{"formula": "InGaAl3P5", "sg": "Cm, monoclinic", "case": "neutral Ga_i defect, 30-site supercell, all Δμ = 0 relative to the elemental phases", "xc": "r2SCAN meta-GGA", "formation energy [eV]": 3.59}
{"formula": "GaAlAsSb", "sg": "P-4m2, tetragonal", "case": "neutral Sb_Al defect (next to 4 As), 32-site supercell, all Δμ = 0 relative to the elemental phases", "xc": "DFT (PBEsol)", "formation energy [eV]": 2.16}